amorphous Ga-Zn oxide (Ga:Zn = 1:1), Zn atom (bonded to 4 O; 2.82 Å from the defect) at interstitial H (charge -1; as H on metal; nearest metals Zn at 1.7 Å, Zn at 1.7 Å, Zn at 2.8 Å, Zn at 3.1 Å and Ga at 3.2 Å)
functional: HSE06 on r2SCAN geometries
remark: such values missed their lab check; a learned potential made the glass; usually not the lowest form at this charge
⁶⁷Zn quadrupole coupling C_Q (eQV_zz/h): -22.1 MHz